DFT results

Q: What does optB86b-vdW give for MnC2N2SeS (No. 8) (remark: not the ground state; doubtful: it includes the strain energy of another functional's geometry)?
A: The E_f is 0.1 eV per atom.